DFT results

[r2SCAN meta-GGA] K3Cu3P2 [R-3m, no. 166]: isochoric specific heat at 298 K = 0.508 J/(g K)
[r²SCAN+rVV10] ZnS2O6·6H2O [P-1, no. 2]: isochoric specific heat at 298 K = 1.09 J/(g K)